First-principles data

GaAs (F-43m) with Ge on 1.56% of the Ga sites (3.4×10²⁰ cm⁻³), periodic array of neutral dopants, at the undoped r2SCAN lattice, no spin-orbit coupling by r2SCAN (remark: not checked against measurements) → VBM energy of the doped crystal relative to the pristine VBM, after alignment at the host cores -0.021 eV, VBM spectral weight 100 %, Ge character at the top of the valence band 0.2 %, CBM shift upon doping, with host-core alignment -0.137 eV, CBM spectral weight 72 %, fraction of the conduction band edge state on germanium 7.7 %
Ga-doped Si3Ge (P-4m2, 2.08% of Ge sites substituted, 2.5×10²⁰ cm⁻³), ordered alloy, periodically repeated neutral dopants, lattice constants fixed at the undoped r2SCAN values, no SOC by r2SCAN (remark: not checked against measurements) → VBM energy of the doped crystal relative to the pristine VBM, after alignment at the host cores 0.056 eV, VBM spectral weight 93 %, Ga character at the top of the valence band 2.7 %, CBM shift upon doping, with host-core alignment 0.023 eV, CBM spectral weight 99 %, fraction of the conduction band edge state on gallium 0.6 %